Computed values

Compound	Space group	System	Functional	Remark	Surface energy γ [J/m^2]
(11-20) Ir₂Co₃Ag surface	P3m1, #156	8.0-Å-thick slab	HSE06	doubtful: it includes the strain energy of another functional's geometry	1.87
(110) Ag₃CuAl₃ surface	I4mm, #107	6.3-Å-thick slab	r2SCAN	-	1.01
(11-20) TiNb₃CN₃ surface	R3m, #160	4.6-Å-thick slab	r2SCAN	-	2.80
(110) Ta₄MoCr surface	P4/mmm, #123	8.9-Å-thick slab	HSE06	doubtful: it includes the strain energy of another functional's geometry	2.75